Cs2NaSbO4 [I-4] / hybrid DFT (HSE06) / volume 22 Å³ per atom
CrRh2 [I4/mmm, tetragonal] / DFT (PBEsol) / volume 13 Å³ per atom
Co3PdTe8 [C2/m, monoclinic], under uniaxial strain of -0.8% in the [010] direction / PET-OMat-S (machine-learned potential) / volume 24 Å³ per atom
ordered BeSn0.5Ge0.5Sb2 [I-4, tetragonal] / MACE-MPA-0 (machine-learned potential) / volume 27 Å³ per atom
stannite Cu2ZnSiTe4 [I-42m, tetragonal], biaxial ε∥ = +3%, (110) plane / PET-OMat-S (machine-learned potential) / volume 28 Å³ per atom
Au2CuIn [I4/mmm, tetragonal] / DFT (r2SCAN) / volume 17 Å³ per atom
MgCd5Te6 [C222] / PET-OMAD-S (machine-learned potential) / volume 34 Å³ per atom
Al2F3 [C2/m, monoclinic] / AM05 / volume 17 Å³ per atom
Pb2HfO4 [I4/mmm, tetragonal], P = 12 GPa / TPSS / volume 14 Å³ per atom
NaLi2AcP2 [P-3m1], -0.8% uniaxial strain along [0001] / DFT (PBEsol) / volume 20 Å³ per atom
BaTeSe2 [P4mm, tetragonal] / PET-OMat-S (machine-learned potential) / volume 33 Å³ per atom
Cr3NiP4 [Cm, monoclinic] / PET-OMat-S (machine-learned potential) / volume 12 Å³ per atom